Calculated properties

Compound	Symmetry	Case	Method	Remark	Result
orthorhombic GaAlSb2	Pmn21	(100) slab, 13.0 Å film	HSE06	-	surface energy 0.5 J/m2
monoclinic HfSnS2Te2	P2/m	atomically thin sheet, 1 layer	rev-vdW-DF2	doubtful	vacuum work function 5.6 eV
rhombohedral Ba4N2HBr	R-3m	(11-20) slab, 4.0 Å film	TM	doubtful: it includes the strain energy of another functional's geometry	surface energy 0.4 J/m2
orthorhombic LaS2	Pnma	(100) slab, 12.1 Å film	LDA	-	electron affinity (EA) 3.9 eV
BaMnPtO6	P312	-	TASK	-	magnetic moment per atom 0.1 μB per atom
trigonal In3AsSb2	P3m1	-	r²SCAN	-	unit-cell parameter a 4.535 angstrom; c 22.22 angstrom
AlP3	R-3m	-	r2SCAN+rVV10	-	D(E) averaged from about 0.2 eV below to about 0.2 eV above EF 0.039 states/eV per atom
trigonal InNO2	P3121	-	HSE06	-	theoretical E_gap 1.8 eV
tetragonal Co2PtPdSi2	P4mm	substitutional Fe impurity at the Co site, 25% Fe	r²SCAN	-	unit-cell parameter a 3.538 angstrom; c 6.117 angstrom; mean distance between the dopant and its 12 nearest neighbours 2.569 angstrom; relative variation of the volume per atom 1.632 %
triclinic VNb4O12	P1	substitutional Hf impurity at the Nb site (site 2 of 4), 1 in 8	r²SCAN	doubtful: the cell isn't fully relaxed	theoretical largest eigenvalue gap in the neighborhood of the Fermi level 1.669 eV; theoretical electronic gap between occupied and empty levels 0.686 eV
tetragonal Cu5Al2Si	I4/mmm	(100) slab, 9.4 Å film	LDA	doubtful: it includes the strain energy of another functional's geometry	surface energy 1.5 J/m2
Zr4NbN4	I4/m	(100) surface, 10.6 Å film	HSE06	-	D(E) averaged from about 0.2 eV below to about 0.2 eV above EF 0.262 states/eV per atom